[DFT-PBE] L12 MnPt3, (111) slab, 6.7 Å slab: electron work function = 5.25 eV
[DFT (LDA)] fluorite-type Al2Cu, (111) slab, 16.5 Å slab: electron work function = 4.52 eV
[DFT-PBE] tetragonal CuO (space group P4_2/mmc, No. 131), (101) slab, 7.7 Å slab: electron work function = 5.43 eV; vs expt.: CuO (tenorite, C2/c): work function 5.3 eV
[DFT-r2SCAN] rhombohedral W3Mo (space group R-3m, No. 166), (0001) slab, 5.5 Å slab: electron work function = 4.17 eV
[DFT-PBEsol] Hf2TaC3 (space group Immm), (001) surface, 14.5 Å film: electron work function = 3.38 eV
[AM05] orthorhombic HfTiN (space group Cmmm, No. 65), (010) slab, 3.7 Å slab: electron work function = 3.19 eV
[DFT-r2SCAN] tetragonal Ta2Se (space group P4/nmm, No. 129), (100) slab, 8.4 Å slab: electron work function = 4.07 eV
[DFT (LDA)] SnSTe, freestanding sheet: electron work function = 4.99 eV